Within r2SCAN+rVV10, tetragonal Ag1 Ga1 Se4 Si1 [#82] is found to have a nearest neighbours (Si–Se) of 2.29 Å, a nearest neighbours (Ga–Se) of 2.42 Å and a nearest neighbours (Ag–Se) of 2.63 Å.

Ti3GaC [P4/mbm] was studied in r²SCAN, where its interband ε2 (0.5 eV) equals 22, its interband ε2 (0.75 eV) equals 26, its interband ε2 (1 eV) equals 22, its interband ε2 (1.25 eV) equals 20, its interband ε2 (1.5 eV) equals 18 and its interband ε2 (2 eV) equals 20.

Within r2SCAN+rVV10, tetragonal Mg1 Te1 [#87] (remark: elastically unstable) is found to have an elastic constant (C16) of -4.0 GPa.

monoclinic Pt2 Sr4 Zn3 [#12] was studied in r²SCAN, where its elastic constant (C46) equals -3.1 GPa.

Within r²SCAN, orthorhombic Cu1 Rh1 Sc3 [#63] is found to have a plasma frequency of 3.66 eV, a rms Fermi velocity of 3.69 ×10⁵ m/s, a resistivity times mean free path of 14.4 ×10⁻¹⁶ Ω m², a lowest plasma frequency of 3.18 eV, a highest plasma frequency of 4.01 eV and a resistivity times mean free path along best axis of 12.4 ×10⁻¹⁶ Ω m².

Within r2SCAN+U, Dy2V2O7 [Fd-3m] is found to have an other spins edge below the valence band top of 1.30 eV and an other spins edge above the conduction band bottom of 1.01 eV.

Within r²SCAN, trigonal Al2 Cu1 La3 O9 [#164] is found to have a mean Bader basin volume (La) of 16.9 Å³, a mean Bader basin volume (Cu) of 6.9 Å³, a mean Bader basin volume (Al) of 3.0 Å³ and a mean Bader basin volume (O) of 11.4 Å³.

monoclinic Al1 Sn3 Sr3 [#12] was studied in r²SCAN, where its field gradient Vzz (Al) equals 0.29 ×10²¹ V/m², its field gradient's asymmetry (Al) equals 0.64, its quadrupole coupling size (Al) equals 1.04 MHz and its highest NQR line (Al) equals 0.292 MHz.